Computed values

crystal & system & functional & total net spin on gallium atoms [electrons] & total net spin on oxygen atoms [electrons] & total net spin on titanium atoms [electrons] & total net spin on zinc atoms [electrons] \\
\hline
beta-Ga2O3 & Ti at the Ga position next to Zn at the Ga position (TiGa–ZnGa), q = +1, S = 1/2, 4-fold and 6-fold coordinated Ga sites with mean O–Ga distances of 1.84 and 2.00 Å, approximate C1 symmetry & r2SCAN on HSE06 geometries & -0.02 & 1.02 & 0.00 & 0.01 \\